Calculated properties

interstitial Si in amorphous Ta4N5, relaxed from the largest voids, mean over sites | PBEsol on r2SCAN geometries (remark: the same calculation in r2SCAN missed its lab check; a learned potential made the glass; the glass settled further at some sites; single hops understate the barrier to diffusion) | minimum single-hop barrier: 0.92 eV | formation energy of the saddle-point configuration of the lowest-barrier hop, with μ_Si = E(bulk Si): 1.15 eV
interstitial Na in amorphous Ti37Al27C36, relaxed from the largest voids, mean over sites | RPBE on r2SCAN geometries (remark: the same calculation in r2SCAN missed its lab check; a learned potential made the glass; the glass settled further at some sites; other atoms move most in some hops; single hops understate the barrier to diffusion) | minimum single-hop barrier: 0.98 eV | formation energy of the saddle-point configuration of the lowest-barrier hop, with μ_Na = E(bulk Na): 2.92 eV
interstitial Zn in amorphous Ta2N, relaxed from the largest voids, mean over sites | RPBE on r2SCAN geometries (remark: the same calculation in r2SCAN missed its lab check; a learned potential made the glass; the glass settled further at some sites; other atoms move most in some hops; single hops understate the barrier to diffusion) | minimum single-hop barrier: 1.96 eV | formation energy of the saddle-point configuration of the lowest-barrier hop, with μ_Zn = E(bulk Zn): 2.20 eV
an extra Pt atom in amorphous Ta2N, relaxed from the largest voids, mean over sites | r²SCAN (remark: this method missed its lab check; a learned potential made the glass; other atoms move most in some hops; some hops don't start from their lowest state; single hops understate the barrier to diffusion) | minimum single-hop barrier: 2.14 eV | formation energy of the saddle-point configuration of the lowest-barrier hop, with μ_Pt = E(bulk Pt): 1.06 eV